formula; symmetry; system; functional; remark; result
Pt₂Si₃C₃Sn₂; P3m1, #156; biaxial ε_∥ = +2.4%, (112̄0) plane; rVV10; -; "density of states within about 0.2 eV of the Fermi energy 0.304 states/eV per atom; energy relative to the unstrained structure 13.60 meV per atom; average in-plane normal stress (+ tensile, − compressive) 5.753 GPa"
Ti₃MoSi₈; C222, #21; -; PBEsol; -; formation energy from the elements -0.64 eV per atom
InPO3; R32; -; r²SCAN; -; CBM effective mass 1.24 m_0
Au₃Ag₂Cu₂Al₂; P3m1, #156; at p = 4.5 GPa; PBEsol; -; "lattice constant a 4.345 angstrom; c-axis length 8.121 angstrom; calculated density 12.35 g/cm3; mean distance to the closest neighbouring atom 2.603 angstrom; minimum first-shell distance around Cu 2.512 angstrom; maximum first-shell bond length around copper 3.143 angstrom"
chromic anhydride; Ama2, #40; -; r2SCAN+rVV10; doubtful; hole conductivity effective mass (directional harmonic mean) 2.269 m_0
palladium thiophosphate; P3̄m1, #164; -3% [11̄00] uniaxial strain; PBE+D3(BJ); -; "minimum optical phonon frequency ω_min at the Γ point (imaginary modes negative) 76.53 cm⁻¹; one-third of the trace of the high-frequency dielectric tensor 7.359; isotropically averaged refractive index n(λ → ∞) 2.713"
TiAlI₆; R3, #146; -; rVV10; -; maximum local spin moment 0.797 μB
MoReSSe₃; P3m1, #156; -; LDA; -; volume per atom 18.6 Å3/atom